DFT results

B8 baria by B1WC → theoretical Eg 3.75 eV [measured: BaO (Fm-3m): band gap = 4.2 eV (single crystal)]
Al2SSe2 [Imm2], on the lattice of Ga2SSe2 by HSE → theoretical Eg 3.29 eV